RPBE run on Br atom adsorbed on the clean Cu(111) surface, coverage 1.14 per nm² finished: shortest bond from adsorbate Br to surface Cu = 2.57 Å